Calculated properties

aqueous cleavage of the Si-Si bond of SiH-Si under the dimer of a nine-atom cage cut from Si(100) and capped with H (a cluster model of silicon) by F⁻, 3 additional explicit water molecules, 1 M etchant, direct pathway without adduct formation; r2SCAN-D4/SMD//B3LYP-D4 (remark: this method missed its lab check); ΔG‡ at 25 °C (maximum rise in G from the reactants or any prior minimum): 106.0 kJ mol⁻¹; log₁₀(k_TST/s⁻¹) per bond (25 °C, [etchant] = 1 M): -5.8
Al-doped monoclinic HfO2 (P21/c) with Al on 6.25% of cation sites and charge-compensating vacancies on 1.56% of O sites, in-plane lattice fixed to the polar phase's (111) plane at 0% biaxial strain, most stable orientation of this phase, one Hf30Al2O63 special quasirandom structure; r2SCAN+rVV10 (remark: the monoclinic phase is strongly distorted); average Born effective charge of Al: 3.29 e; average Born effective charge of Hf: 5.15 e; average Born effective charge of O: -2.56 e
ferroelectric HfO2 (space group Pca2_1) doped with yttrium at 12.5% of the cation sites in clusters of neighboring atoms and compensated by vacancies at 3.12% of the oxygen sites, zero stress, Hf28Y4O62 supercell, single domain, axis 1 ∥ long axis, axis 3 ∥ P (fluorite reference); DFT-HSE06 (remark: not checked against measurements); elastic constant C11: 317 GPa; elastic constant C22: 406 GPa; elastic constant C33: 397 GPa; elastic constant C23: 136 GPa; elastic constant C13: 91 GPa; elastic constant C12: 136 GPa
an extra Ti atom in amorphous Ru80P20, relaxed from the largest voids, mean over sites; RPBE on r2SCAN geometries (remark: not checked against measurements; a learned potential made the glass); formation energy with μ_Ti = E(bulk Ti): -1.01 eV